Within ωB97M-V without VV10//ωB97X-D3(BJ), gaseous Fe(C6H6)(C4H6) (name: (benzene)(butadiene)iron) (remark: not checked against measurements) is found to have an α$_{iso}$ (static, electronic) of 19.8 Å³.
Within HSE06 on r2SCAN geometries, rhodium interstitial in amorphous GeSe (charge state 0, averaged over cells) (remark: not checked against measurements; a learned potential made the glass; charge or spin leaves the guest in some cells; an electronic state is unsure) is found to have an E$_{m}$ for migration 10 Å away from the lowest-energy site of 2.07 eV.
the reaction Sc(CH3NCH2)* → Sc* + CH3NCH2* on Sc/Si-terminated ScSi(010) (axes c < a < b) was studied in optB88-vdW//rev-vdW-DF2 (remark: the same calculation in rev-vdW-DF2 missed its lab check), where its activation barrier relative to the adsorbed reactant equals 1.82 eV.
Within r2SCAN+rVV10, the etch step (*O)3SiF + H(g) → (*O)2SiHF + *O• (H• breaking the Si-O back bond, from the Si side) on amorphous SiO$_{2}$ surface with an F coverage of 4.1 nm⁻² (initial Si site coordination: 1 F at 1.56 Å + 3 O at 1.61/1.62/1.63 Å, A$_{cell}$ = 1.45 nm²) (remark: one patch of a glass that a learned potential made; one site of one small amorphous model; the surface is metastable, as it has a lower form) is found to have a zero-point energy contribution to the activation energy from the adsorbed state of 0.08 eV, a zero-point correction to the apparent activation barrier, measured from the separated reactants of 0.13 eV, a ΔZPE_ads (before reaction) of 0.05 eV and a ZPVE correction to ΔE$_{rxn}$ (product relative to separated reactants) of 0.17 eV.
a vacuum-separated Hf$_{0.5}$Zr$_{0.5}$O$_{2}$ (101) slab containing 8 cation planes and constructed from the non-centrosymmetric orthorhombic structure (space group Pca2_1) (alternating hafnium and zirconium planes, polar along c, oxygen atoms added in peroxide form, 3 for every 37 Å² of each face) was studied in r2SCAN+rVV10 (remark: not checked against measurements), where its mean nearest-neighbor cation–anion distance in cation layer 7 from the polarization's positive face equals 2.120 Å and its mean nearest-neighbor cation–anion distance in cation layer 8 from the polarization's positive face equals 2.146 Å.
the aqueous species Sn(C$_{3}$H$_{2}$O$_{4}$)$_{2}$²⁻ (seesaw, singlet, ligand bound by 4 carboxyl O; ligand, in any protonation state: malonate) was studied in ωB97M-V/SMD//B3LYP-D4 with 12 explicit outer waters, where its sum of IAO charges on the outer-shell water molecules equals -0.53 e.
A neutral iridium vacancy defect (Vac$_\text{Ir}$) in iridium silicide (IrSi) (Pnma) (chemical potentials bounded by the elemental phases or spontaneous vacancy formation, competing compounds not considered) was studied in RPBE on r2SCAN geometries (remark: not checked against measurements), where its E$_{f}$ (Ir-rich) equals 1.65 eV and its E$_{f}$ (Si-rich) equals 0.32 eV.
He bound to the Pd vacancy in palladium silicide (Pd$_{2}$Si) (P$\bar{6}$2m) (minimum-energy Pd position, He coordination: 5 Si + 12 Pd) was studied in r²SCAN, where its minimum He-Si distance equals 2.72 Å, its minimum He-Pd distance equals 2.75 Å and its off-centre distance of helium from the closest ideal palladium site (vacated) equals 0.13 Å.
An O atom (bonded to 3 Ga; 3.70 Å from the defect) at an O vacancy with one H 2.9 Å away (charge -1; as H on metal; the missing O was bonded to 4 Ga; the metals nearest to the vacant site are Ga at 1.4 Å, Ga at 1.5 Å, Ga at 2.4 Å, Ga at 3.5 Å and Ga at 3.8 Å) in indium gallium oxide (amorphous, 1 In per 5 Ga) was studied in LAK on r2SCAN geometries (remark: such values missed their lab check; a learned potential made the glass; metals trap two of the electrons, and in HSE06 such forms are almost never as stable as charge +1), where its ¹⁷O C_Q equals 4.74 MHz.
Nitrogen in an interstitial position (N$_\text{i}$) in niobium carbide (NbC) (Fm$\bar{3}$m) (lowest-energy site, N coordinated by 1 C, N from NH$_{3}$ with H$_{2}$ released) was studied in r²SCAN (remark: not checked against measurements; the defect's cell may have distorted, which slightly raises its energy), where its solution energy E$_{sol}$ excluding zero-point energy equals 4.63 eV and its ZPE-corrected solution energy equals 4.25 eV.
Within rev-vdW-DF2, the IrCl(CO)$_{3}$ adsorbate on the IrAl(110) slab with mixed Al–Ir termination and a pre-existing H adlayer of 7.8 atoms/nm² (slab area 1.02 × 10⁻¹⁴ cm² per cell) (remark: a bond is so stretched that an adsorbate may be little more than its pieces; an adsorbed state may be short-lived) is found to have a closest Ir(ads)–Al(surf) contact of 2.61 Å, a shortest iridium-iridium bond from adsorbate to surface of 2.80 Å, a closest C(ads)–Ir(surf) contact of 2.05 Å, a closest Cl(ads)–Ir(surf) contact of 2.52 Å, a closest Cl(ads)–Al(surf) contact of 2.57 Å and a r$_{max}$(Ir–C), adsorbate-internal bonds of 2.02 Å.
Within LAK on r2SCAN geometries, an In atom (bonded to 4 O; to 5 O without the defect; 3.16 Å from the defect) at interstitial H (charge -1; as H on metal; nearest metals In at 1.9 Å, In at 2.7 Å, In at 2.9 Å, In at 3.1 Å and In at 3.2 Å) in amorphous-phase In$_{2}$O$_{3}$ (remark: such values missed their lab check, which had only other elements; a learned potential made the glass; usually not the lowest form at this charge) is found to have a ¹¹⁵In quadrupolar coupling constant C_Q of -324 MHz.